First-principles data

We ran ωB97M-V//ωB97X-D3(BJ) on the gas-phase dissociation SnH3Et⁺ (in loosely held pieces) → SnH2Et⁺ + H (remark: not checked against measurements) and found that its dissociation energy at 0 K is 1.64 eV. When the gas-phase reaction BCl(OH2)⁻ → B(OH2) + Cl⁻ is calculated with ωB97M-V//ωB97X-D3(BJ) (remark: not checked against measurements; the ion is at best metastable), the dissociation energy at 0 K is 1.93 eV.